Calculated properties

[PBE+U] HfTiZr2O8 in C222: mixing energy relative to HfZrO4 and TiZrO4 in the I-4m2 structure = 3.186 meV per atom